DFT results

1. ordered Mg1.5Zn0.5IrSi (P3m1, #156): DFT (PBEsol) average volume per atom 15.9 Å³ per atom
2. ZrSHBr (Cm): r2SCAN+D3(BJ) average volume per atom 18.0 Å³ per atom